Simulation summary

Task: estimate the GFN1-xTB (tight binding) result for MgTi2O4 (space group Fd-3m) (+3% biaxial strain in the (110) plane).
Answer: D(E) averaged from about 0.4 eV below to about 0.4 eV above EF 1.175 states/eV per atom, E_strained − E_unstrained 9.969 meV per atom and mean in-plane stress (negative in compression) 5.430 GPa

Q: What does N12 give for CaIrB (space group P-6m2)?
A: The formation energy per atom is -0.39 eV/atom.

Task: estimate the r²SCAN0 result for Na2InScS4 (space group P-3m1).
Answer: calculated band-gap energy 3.80 eV

Q: What does r2SCAN give for YPd2ZnGa2 (space group P-3m1)?
A: The ρλ figure of merit for c-axis transport is 18.55 10⁻¹⁶ Ω m².

Q: What does SOGGA11-X give for Ga3P2As (space group Pmn21)?
A: The calculated band-gap energy is 3.79 eV.

Task: estimate the HSE06 result for BaClBr (space group R-3m).
Answer: calculated minimum direct energy gap 6.310 eV

Task: estimate the r2SCAN result for Cu2InBTe2Se2 (space group P1).
Answer: average volume per atom 23.1 Å^3/atom

Task: estimate the WC result for RbTe (space group Pbam) (remark: doubtful: it includes the strain energy of another functional's geometry).
Answer: formation energy per atom -0.80 eV/atom

Task: estimate the PBEsol result for Ti2ZnSn (space group I-4m2).
Answer: formation energy per atom -0.28 eV/atom

Task: estimate the PBEsol result for ordered Al0.6Ga0.4Sb0.4As0.6 (space group Cm).
Answer: average volume per atom 25.0 Å^3/atom

Q: What does PBEsol give for rhombohedral LaFeO3 (-3% uniaxial strain along [0001], other dimensions held)?
A: The net magnetic moment μ is 0.54 μ_B/atom.
Experiment gives unstrained LaFeO3 (orthorhombic perovskite, Pnma) a saturation moment per atom of 0.0088 μB (single crystal, in a saturating field, weak ferromagnetic moment of canted antiferromagnet).

Task: estimate the N12-SX result for WSn (space group P6/mmm).
Answer: calculated band-gap energy 0.00 eV

Task: estimate the r2SCAN result for Cs2ZnF4 (space group I4/mmm).
Answer: electron band mass 0.46 mₑ

Q: What does r2SCAN give for Al5N4P (space group Imm2)?
A: The formation energy per atom is -1.26 eV/atom.

Task: estimate the mBEEF result for ordered Ga0.2Sc0.8N (space group Imm2).
Answer: average volume per atom 14.0 Å^3/atom

Task: estimate the PBEsol result for InAu2Sb (space group Pm) (+1.5% uniaxial strain along [010], other dimensions held) (remark: without LO-TO splitting).
Answer: highest-frequency Γ mode without LO–TO splitting 138 cm^-1